DFT results

According to r2SCAN+rVV10, a film of orthorhombic Bi2GeO5(100) on cubic Mg2Si(111) has an ideal work of separation of 1.34 J/m2, a closest atomic contact across the interface of 1.96 Å and an interface dipole barrier of 0.561 eV. At the r2SCAN+rVV10 with HSE06 band edges level, SiO2(101) (P4_12_12) on rhombohedral Y6WO12(10-11) shows a VBO (SiO2 relative to Y6WO12) of -1.28 eV and a CBO (SiO2 relative to Y6WO12) of 1.86 eV. According to r2SCAN+rVV10, a film of cubic K2SnCl6(110) on cubic Si(100), lattice match 3 has a closest atomic contact across the interface of 2.13 Å and an interface dipole barrier of -0.384 eV. At the r2SCAN+rVV10 level, a film of cubic Ag(111) on hexagonal Cr2AlC(0001) shows an ideal work of separation of 3.45 J/m2, a closest atomic contact across the interface of 2.82 Å and a Φ(Ag) − Φ(Cr2AlC) of -0.151 eV. At the r2SCAN level, the (310) surface of Er2MgSi2 (space group P4/mbm) shows a surface energy γ of 1.5 J/m2. At the r2SCAN+rVV10 level, a film of cubic CoAl2O4(100) on cubic BaSnO3(100) shows an ideal work of separation of 2.37 J/m2, a closest atomic contact across the interface of 1.79 Å and an interface dipole barrier of 2.42 eV. At the r2SCAN+rVV10 level, a film of cubic Fe3Al(100) on tetragonal Cu2CdSiTe4(001) (remark: this method failed a lab check: work of separation) shows an ideal work of separation of 1.99 J/m2. At the r2SCAN+rVV10 level, a film of cubic MnSe(100) on orthorhombic K2Se3(010) shows an ideal work of separation of 0.556 J/m2, a closest atomic contact across the interface of 2.78 Å and an interface dipole barrier of 2.15 eV. At the r2SCAN+rVV10 with HSE06 band edges level, tetragonal HgCdTe2(001) [zincblende (100)] on tetragonal CdZnTe2(100) [zincblende (110)] shows a VBO (HgCdTe2 relative to CdZnTe2) of 0.0882 eV and a CBO (HgCdTe2 relative to CdZnTe2) of -1.01 eV. At the r2SCAN+rVV10 level, P63/mmc Hf(10-10) on Pmn21 Cu2CdSiSe4(010), fit 4 shows a closest atomic contact across the interface of 2.49 Å and an interface dipole barrier of -0.705 eV. At the r2SCAN+rVV10 level, a film of cubic RuSi(100) on cubic PbTe(100) shows an ideal work of separation of 1.60 J/m2, a closest atomic contact across the interface of 2.67 Å and an interface dipole barrier of 0.151 eV. At the r2SCAN+rVV10 level, a film of rhombohedral Sb2Te3(0001) on tetragonal CaCrO4(100) shows an ideal work of separation of 0.305 J/m2, a closest atomic contact across the interface of 3.08 Å and an interface dipole barrier of -0.576 eV. According to r2SCAN+rVV10 with HSE06 band edges, R-3 CrBr3(0001) on P63/mmc WSe2(0001) has a VBO (CrBr3 relative to WSe2) of -2.18 eV and a CBO (CrBr3 relative to WSe2) of -0.592 eV. At the r2SCAN+rVV10 with HSE06 band edges level, cubic AgBr(100) on orthorhombic Ta3N5(001) shows a VBO (AgBr relative to Ta3N5) of 0.663 eV and a CBO (AgBr relative to Ta3N5) of 0.372 eV. At the r2SCAN+rVV10 level, Cmcm ZrSi2(021) on P63/mmc SrCuAs(11-20), fit 3 shows a closest atomic contact across the interface of 2.22 Å and an interface dipole barrier of 1.87 eV. At the r2SCAN+rVV10 level, Fm-3m TiN(100) on P-1 Mg2V2O7(001) shows a closest atomic contact across the interface of 1.89 Å and an interface dipole barrier of -1.55 eV. According to r2SCAN+rVV10 with HSE06 band edges, a cubic Au(111)/monoclinic NiPS3(001) Schottky contact (remark: this method failed a lab check: a barrier's change between two metals on one substrate) has an n-type Schottky barrier of 0.976 eV and a p-type Schottky barrier of 2.02 eV. At the HSE06 with spin–orbit coupling level, an AlAs/In0.8125Al0.1875P heterostructure on a (001) In0.8125Al0.1875P substrate shows a CBO (In0.8125Al0.1875P relative to AlAs) of -0.0665 eV, a VBO (AlAs relative to In0.8125Al0.1875P) of 0.123 eV, a theoretical band gap Eg of AlAs of 1.77 eV and a theoretical band gap Eg of In0.8125Al0.1875P of 1.82 eV. At the r2SCAN level, Ti6ZnIn (space group Pm-3) shows a shear modulus μ of 69 GPa and an E of 170 GPa. At the r2SCAN level, a-La0.7P0.3O1.8 in contact with 4H-SiC (remark: a learned potential made the glass) shows an insulator mass density ρ of 5.14 g/cm³ and an ε∞ of the gate dielectric of 3.42. At the r2SCAN level, YCoSi2 (space group Cmcm) shows a net magnetization of 0.0 μB/atom. According to r2SCAN+rVV10, a film of cubic TiC(100) on cubic ZrO2(111) (remark: this method failed a lab check: work of separation) has an ideal work of separation of 1.25 J/m2. At the r2SCAN+rVV10 level, a film of cubic Al(100) on orthorhombic TiP2S6(100) shows a closest atomic contact across the interface of 2.26 Å and an interface dipole barrier of -0.957 eV. At the r2SCAN with HSE06 band edges level, Si(111) covered by ScSi (remark: this method failed a lab check: a barrier's change on adding atoms) shows an n-type Schottky barrier of 0.400 eV and a p-type Schottky barrier of 0.719 eV.